Computed values

aqueous [Ce(H<sub>3</sub>SiO<sub>4</sub>)(H<sub>2</sub>O)<sub>7</sub>]³⁺/²⁺ couple, ligand, in any protonation state: silicate by r2SCAN-D4/SMD//B3LYP-D4 with no outer waters and a literature proton hydration energy (remark: the same calculation in ωB97M-V/SMD missed its lab check; the method's mean absolute error on like measurements is 0.26 V; Ce's f orbital was held fixed, which can move it by several kJ/mol) → standard reduction potential E° versus the standard hydrogen electrode 1.09 V
sphalerite-type cadmium telluride, Te interstitial, net charge 0 e by DFT (r2SCAN) (remark: such values missed their lab check, which had only other elements) → initial-state E<sub>B</sub>(defective) − E<sub>B</sub>(pristine) for Te 3d, averaged over 2 atoms 4.9 Å from the defect center 0.09 eV, initial-state E<sub>B</sub>(defective) − E<sub>B</sub>(pristine) for Cd 3d, averaged over 2 atoms 5.3 Å from the defect center 0.00 eV, initial-state E<sub>B</sub>(defective) − E<sub>B</sub>(pristine) for Cd 3d, averaged over 2 atoms 5.4 Å from the defect center -0.01 eV
hydroxylated monoclinic HfO2(001), with 7.6 bridging OH per nm², O atom (in Cl2HHfO; bonded to H and Hf, and to Hf of the surface) of the adsorbed product of the step O-HfCl3* + H2O → O-HfCl2(OH)* + HCl (earlier: HfCl4 binds at O-H and loses Cl as HCl), coverage 0.95 per nm² by r2SCAN on r2SCAN+rVV10 geometries (remark: the product may have lower forms) → atoms-in-molecules (AIM) charge on O in the ground state -1.31 e, Bader charge on O in the core-hole state, including the charge of the hole -0.84 e, adsorbate Bader electron gain in the core-hole state (overstates charge transfer) 0.22
amorphous Al<sub>2</sub>O<sub>3</sub> with no surface termination, one impact of a neutral 35 eV Ar atom, impinging along the normal, 0.1 Å from the highest Al atom, its line 0.10 Å from an Al 0.5 Å down from the top and 1.69 Å from an O at the top, 0 K slab by r2SCAN+rVV10 on r2SCAN geometries (remark: not checked against measurements; one trajectory, not a mean; a learned potential made the glass) → net energy change of the relaxed slab plus any departed species at rest, relative to the pristine slab and the free projectile 0.28 eV
dissociation of adsorbed Al(CH<sub>3</sub>)<sub>3</sub> into adsorbed Al(CH<sub>3</sub>)<sub>2</sub> and CH<sub>3</sub> on the Al/Rh-terminated RhAl(110) surface bearing 3.0 PF<sub>3</sub> per nm², slab cell with a surface area of 1.01 nm² by rev-vdW-DF2 (remark: this method missed its lab check on clean surfaces' barriers; the clean surface's value is doubtful) → coverage-induced shift of the transition-state energy from its clean-surface value, both relative to the gas phase 0.29 eV
HfC (hafnium carbide) (Fm-3m, No. 225), Ni impurity, chemical-potential range limited by precipitation of the pure elements or by vacancies forming spontaneously, without other compounds as competing phases by PBEsol on r2SCAN geometries (remark: the same calculation in r2SCAN missed its lab check) → equilibrium activation energy for diffusion by the C vacancy mechanism, relative to its most stable site (Hf-rich limit) 2.83 eV, activation energy for C-vacancy-mediated diffusion at equilibrium under C-rich conditions, referenced to the most stable site 4.05 eV
4H-SiC (P63mc), K on C's site, 4H polytype, hexagonal (h) C site, charge +1, 2 unpaired electrons by hybrid DFT (HSE06) (remark: from a small supercell, whose images affect the defect strongly) → K–Si distance to the 4 nearest Si neighbors 2.63 Å, longitudinal force constant Φ<sub>L</sub>(K–Si) for the 4 Si atoms nearest to K 5.4 eV/Å²
Ir (iridium) (Fm-3m, No. 225), randomly distributed substitutional Ti on Ir sites, 12.0 defects per 100 lattice sites, static lattice, directionally averaged by PBEsol + Kubo-Greenwood (remark: spin-orbit coupling, which is left out, would probably raise it) → residual (zero-temperature) resistivity 38.5 μΩ cm, residual resistivity per unit defect concentration 3.2 μΩ cm per % of sites
rhombohedral bismuth selenide, Ti incorporated on the Bi sublattice, under the most favourable growth conditions for the dopant, Δμ_Ti = -2.47 eV and Δμ_Bi = 0 eV relative to the elemental phases by r2SCAN+rVV10 with HSE06 band edges (remark: not checked against measurements) → defect formation energy of the +1 charge state for E<sub>F</sub> at the valence band edge -0.06 eV, midgap formation energy 0.34 eV
molecule of O<sub>2</sub> occupying an interstice in an amorphous oxide of Ga and Zn in the atomic ratio 1:2, averaged over void-adjacent sites by HISS + transition-state theory with r2SCAN prefactors (remark: a learned potential made the glass; not checked against measurements; it may sooner change its charge at most sites; a lower hop is often missed; one hop doesn't show how mobile it is) → log10 of the per-second rate of O<sub>2</sub> relocation over the lowest barrier, 0 charge state, 100 °C -9.5, log10 of the per-second rate of O<sub>2</sub> relocation over the lowest barrier, 0 charge state, 250 °C -3.4, log10 of the per-second rate of O<sub>2</sub> relocation over the lowest barrier, 0 charge state, 400 °C 0.0
Ba,W-codoped polar orthorhombic HfO<sub>2</sub> (Pca2₁) with 6.25% Ba and 6.25% W on the cation sites, mechanically free, single Hf<sub>28</sub>Ba<sub>2</sub>W<sub>2</sub>O<sub>64</sub> SQS, monodomain, long axis as 1, polarization as 3, sign of P taken from the fluorite reference by DFT (r2SCAN) (remark: not checked against measurements) → second-order elastic constant C44 76 GPa, second-order elastic constant C55 55 GPa, second-order elastic constant C66 87 GPa
AbC BaC-stacked HfSSe on HfSe<sub>2</sub>, with HfSSe ordered Se-Hf-S from the bottom, sites labeled bottom to top, uppercase for anions and lowercase for cations, strained to the same lattice parameter by r2SCAN+rVV10 (remark: not checked against measurements) → valence band edge E<sub>v</sub> at the zone centre relative to the vacuum above the top surface -5.807 eV, projected weight of the highest-energy valence band state on layer 1 from the bottom 99 %, projected weight of the highest-energy valence band state on layer 2 from the bottom 1 %, M-valley conduction band edge E<sub>c</sub> relative to the vacuum level on the upper side -4.997 eV, fraction of the CBM probability density in layer 1 from the bottom 96 %, fraction of the CBM probability density in layer 2 from the bottom 4 %
amorphous phase of In-Ga-Zn-O with 1:1:4 cation stoichiometry, O atom (neighbours Ga at 1.84 Å (which has 4 O), Zn at 2.00 Å (4 O), Zn at 2.05 Å (4 O), In at 2.37 Å (4 O); 2.57 Å from the defect) at an O vacancy with one H 3.0 Å away (charge -1; as H on metal; the missing O was bonded to 1 In and 2 Zn; the metals nearest to the vacant site are In at 1.5 Å, Zn at 1.7 Å, Zn at 2.6 Å, Ga at 3.1 Å and Zn at 3.1 Å) by r2SCAN ΔSCF (remark: not checked against measurements; a learned potential made the glass; metals trap two of the electrons, and in HSE06 such forms are almost never as stable as charge +1; without the cell's charged background, about 0.2 eV higher per unit of positive charge) → O 1s XPS binding energy shift vs. the mean over O atoms in the defect-free film 0.18 eV
amorphous phase of In-Ga-Zn-O with 3:1:2 cation stoichiometry, Ga atom (bonded to 4 O; 2.58 Å from the defect) at an O vacancy holding two H (charge +2; as one H on metal and a hydroxyl; the missing O was bonded to 1 In and 2 Zn; nearest metals Zn at 1.9 Å, Zn at 2.0 Å, In at 2.1 Å, In at 3.3 Å and Ga at 3.4 Å) by LAK on r2SCAN geometries (remark: such values missed their lab check; a learned potential made the glass; the sign means little, as η is near 1) → ⁷¹Ga quadrupolar coupling constant C_Q 11.0 MHz
initially bare TiN(100), then modified (added O: 5.6 per nm²), recoil ejection of TiO2 from the surface, kick along the outward normal to the group TiO2 as a whole with ligands that it shared with its neighbours, which has 2 Ti-N and 2 O-Ti bonds to the surface and whose Ti lies 1.04 Å below the highest atom, 0.71 nm² cell at 0 K, one trajectory after a recoil of 16.89 eV by r2SCAN molecular dynamics → maximum restoring force on TiO<sub>2</sub> 7.74 eV/Å, TiO<sub>2</sub> displacement along the outward normal at peak force 0.610 Å, polar ejection angle θ of TiO<sub>2</sub> at the moment of escape 1 deg, translational kinetic energy of TiO<sub>2</sub> parallel to the surface at the moment of escape 0.00 eV, kinetic part of the TiO<sub>2</sub> rovibrational energy at escape 0.85 eV, kinetic energy of the substrate when the TiO<sub>2</sub> group clears the surface 1.32 eV
free-standing graphene with a trivacancy, supercell of the sheet containing 69 atoms by r2SCAN+rVV10 → net magnetic moment 1 μB, radius of the widest straight channel through the sheet (to the nuclei) 1.90 Å, out-of-plane buckling 0.00 Å, largest displacement of an atom as the defect relaxes 0.47 Å
5-atom Mn cluster on bare β-Si<sub>3</sub>N<sub>4</sub>(0001), lowest-energy geometry found, no chemical reaction with the support by rev-vdW-DF2 (remark: the same calculation in r2SCAN+rVV10 missed its lab check; the surface is metastable, as it has a lower form) → −E<sub>form</sub> per atom of the adsorbed cluster, relative to isolated adatoms (positive = stable) -0.44 eV, binding energy per atom relative to free atoms (positive = bound) 3.81 eV, dissociation energy into adsorbed 3-atom and 2-atom clusters -0.15 eV
amorphous phase of In-Ga-Zn-O with 3:2:1 cation stoichiometry, O atom (neighbours Ga at 1.92 Å (which has 4 O), Ga at 1.96 Å (4 O), Ga at 1.97 Å (4 O), In at 2.45 Å (6 O); 2.22 Å from the defect) at an O vacancy (charge +2; the missing O was bonded to 1 In and 2 Ga; nearest metals Ga at 1.9 Å, Ga at 2.1 Å, In at 2.1 Å, In at 3.3 Å and Ga at 3.5 Å) by r2SCAN with half a core hole (remark: such values missed their lab check; a learned potential made the glass; includes a lasting rearrangement of the glass) → O K-edge absorption onset shift relative to the same atom without the defect 0.39 eV, O K-edge XAS centroid shift vs. the same atom in the defect-free structure -0.09 eV
reaction of TaBr<sub>2</sub>Cl<sub>3</sub> with HCl to form TaBrCl<sub>4</sub> and HBr in the gas phase by CCSD(T)//ωB97X-D3(BJ) (remark: the same calculation in ωB97M-V missed its lab check on activation energies; its basis overbinds saddles with such heavy atoms, so the barrier is probably too low) → activation enthalpy ΔH‡ at 298 K for the singlet pathway from isolated reactants 13.9 kJ/mol
Ti-doped monoclinic Hf<sub>0.25</sub>Zr<sub>0.75</sub>O<sub>2</sub> (P21/c) with 3.12% of cation sites substituted, zero pressure, one Zr<sub>24</sub>Hf<sub>7</sub>TiO<sub>64</sub> SQS by r2SCAN+rVV10 → calculated density 6.748 g/cm³, effective infrared-active mode frequency 345 cm-1
polar orthorhombic (Pca21) Hf0.5Zr0.5O2 with Ca on 6.25% of the cation sites and Ta on 12.5% of the cation sites, stress-free, one quasi-random Hf13Zr13Ta4Ca2O64 cell, uniform polarization reversal with oxygen crossing the cation planes, through Pbcm by DFT (LDA) (remark: not checked against measurements) → energy barrier for polarization reversal 140.1 meV per formula unit, total energy change on polarization reversal with the dopant configuration frozen 3.0 meV per formula unit, half the switched polarization along c 67.4 μC/cm²
o-Hf<sub>0.5</sub>Zr<sub>0.5</sub>O<sub>2</sub>(100)/a-SiO<sub>2</sub> heterostructure, Hf atom (bonded to 6 O at 2.08 to 2.19 Å; 2.2 Å from the defect's centre; 3.5 Å into the orthorhombic Hf0.5Zr0.5O2 from the interface) at an O vacancy (charge +1; spin moment 1 μB; 4.5 Å into the orthorhombic Hf0.5Zr0.5O2 from the interface) in a stack by HSE06 ΔSCF (remark: atoms' shifts narrowly missed their lab check; one small model of the interface; the alloy is an ordered stand-in; the mean of any spin-split line; the frozen core made Hf's shifts 21% too large in test molecules) → XPS binding-energy shift of Hf 4f from the same atom's defect-free value -0.17 eV
clean Mo(110) surface, band of the skeletal bend at CH bonded to two C and O (mixed with the rock of CH3 bonded to C; one mode per cell) at the reacting site after the step AlMe2(OiPr) → AlMe(OiPr)* + Me*, 1.1 nm² per periodic cell by rev-vdW-DF2 (remark: such values missed their lab check in r2SCAN+rVV10; the product may have lower forms) → band position (harmonic approximation) 371 cm-1
Ga atom occupying an Ti site in amorphous TiSi, averaged over the different sites by DFT (r2SCAN) (remark: not checked against measurements; a learned potential made the glass) → substitution energy with bulk Ga and bulk Ti as reference states 1.38 eV
a-Ga<sub>2</sub>O<sub>3</sub>, O atom (bonded to 3 Ga; 3.24 Å from the defect) at an O vacancy holding one H (charge -1; as H on metal; the missing O was bonded to 3 Ga; nearest metals Ga at 1.9 Å, Ga at 1.9 Å, Ga at 2.0 Å, Ga at 2.6 Å and Ga at 3.2 Å) by DFT (r2SCAN) (remark: not checked against measurements; a learned potential made the glass; metals trap two of the electrons; without the cell's charged background, about 0.2 eV higher per unit of positive charge; with the core hole its sign may differ) → initial-state contribution to the O 1s binding energy shift from the average over O atoms in the defect-free film -0.07 eV, O 1s binding energy shift without final-state effects, relative to the same atom in the absence of the defect 0.02 eV
reaction 2 Ni(PF3)4(g) + 3 Al(C2H5)3(g) → Ni2Al3(s) + 8 PF3(g) + 9 C2H4(g) + 9/2 H2(g) by r2SCAN+rVV10//rev-vdW-DF2 (remark: this method missed its lab check, putting depositions too far uphill) → reaction energy from total electronic energies 11.05 eV, reaction free energy at 200 °C with each gas at 1 bar -1.62 eV, reaction free energy at 300 °C with each gas at 1 bar -3.89 eV, reaction free energy at 400 °C with each gas at 1 bar -6.13 eV
InAl3P4 (P-43m), Li on In's site, an ordered alloy, in the growth that favours it most, with chemical potentials relative to the elements of -1.19 eV for Li and -0.64 eV for In by r2SCAN with HSE06 band edges (remark: the defect may not keep this charge in a larger cell; not checked against measurements) → defect formation energy of the +2 charge state for E<sub>F</sub> at the valence band edge 3.50 eV
transition state 4 for OH⁻-mediated Si-N bond scission in SiF<sub>3</sub>-NHCH<sub>3</sub>, a cluster model of SiCN, in aqueous solution, 3 further explicit waters, etchant at 1 mol/L, associative path; at this point: Si-N breaks by ωB97M-V/SMD//B3LYP-D4 → Wiberg bond index of the Si–N bond to the leaving group 0.05, IAO atomic charge at the Si centre 2.03 e, charge of the departing N atom in the intrinsic atomic orbital basis -0.69 e
clean rutile TiO<sub>2</sub>(110) surface, surface Ti atom (bonded to 5 O, and to O of the adsorbate; 1.3 Å below the adsorbate-free surface's top heavy atom; one of 2 alike) beside reacted acetic acid (split into C2H3O2 (on Ti) and H (on O)), coverage = 0.87/nm2 by r2SCAN on r2SCAN+rVV10 geometries (remark: other products may be lower) → atoms-in-molecules (AIM) charge on Ti in the ground state 2.34 e
α-arsenic triselenide, B incorporated on the As sublattice, occupying 4e with 3 Se neighbours at an average 2.42 Å by hybrid DFT (HSE06) (remark: a charge may not be stable; a lower state may be missing) → charge-state transition level (0/2-) under the CBM 0.00 eV
gas-phase oxidative addition NbCp(CO)3 + CH4 → NbH(CH3)Cp(CO)3 by PW6B95-D3(BJ)//ωB97X-D3(BJ) (remark: the same calculation in ωB97M-V missed its lab check on activation energies; part of the path wasn't followed, so the barrier may be higher) → activation enthalpy ΔH‡ at 298 K for the singlet pathway from isolated reactants 64.7 kJ/mol
cation-deficient wurtzite ZnO with 6.25% of cation sites vacant to compensate Sc on 12.5% of cation sites, single-domain, fully relaxed Zn<sub>39</sub>Sc<sub>6</sub>O<sub>48</sub> supercell, one special quasi-random structure by DFT (r2SCAN) (remark: not checked against measurements) → second-order elastic constant C11 175 GPa, second-order elastic constant C12 109 GPa, second-order elastic constant C13 91 GPa, second-order elastic constant C33 147 GPa, second-order elastic constant C44 36 GPa